Calculated properties

[HSE12s] Rh5AgIn4 in P4/mmm, (110) surface, 9.0 Å film (remark: doubtful: it includes the strain energy of another functional's geometry): γ_surf = 1.44 J m⁻²
[PBEsol] HfB₁₂ in Fm3̄m, (001) face, 11.0 Å film: γ_surf = 3.94 J m⁻²
[PET-OMat-S (machine-learned potential)] Hf3Fe2In in P4/mmm, (110) surface, 12.9 Å film: γ_surf = 1.58 J m⁻²
[r2SCAN] CdHgSSe in Pmn2₁, (100) face, 8.5 Å film: γ_surf = 0.25 J m⁻²
[r2SCAN+D3(BJ)+SOC] Ti₇Rh in Immm, (010) face, 11.2 Å film (remark: doubtful: it includes the strain energy of another functional's geometry): γ_surf = 2.43 J m⁻²
[PET-MAD-S 1.6 (machine-learned potential)] SrIrCuZn in R3m, (112̄0) face, 4.3 Å film: γ_surf = 1.18 J m⁻²
[PBEsol] Mg₆MnGa₂ in P6̄2m, (101̄0) face, 6.9 Å film (remark: not the ground state): γ_surf = 0.83 J m⁻²
[PBEsol] IrPd₃As₈ in R3̄, (0001) face, 3.5 Å film (remark: doubtful: the cells may differ in a second way, such as a distortion that only some of them made, so their differences needn't come from the stated change): γ_surf = 0.85 J m⁻²
[PBEsol] HfGeS in P4/nmm, (100) face, 9.0 Å film: γ_surf = 1.41 J m⁻²
[PBEsol] FrRuF₆ in R3̄m, (112̄0) face, 12.2 Å film: γ_surf = 0.07 J m⁻²
[r2SCAN] Y₂Sc₃GaN₆ in C2/m, (100) face, 13.7 Å film: γ_surf = 0.94 J m⁻²
[PET-MAD-S 1.6 (machine-learned potential)] Zr₄AlC₂Sb in P6̄m2, (112̄0) face, 6.7 Å film: γ_surf = 1.97 J m⁻²